DFT results

NbW₃S₆Se₂ (P-6m2, No. 187), neutral sulfur-site vacancy (site 1 of 3), 36 atoms per supercell by r2SCAN+rVV10 -> density of states within about 0.4 eV of the Fermi level 0.230 states/eV per atom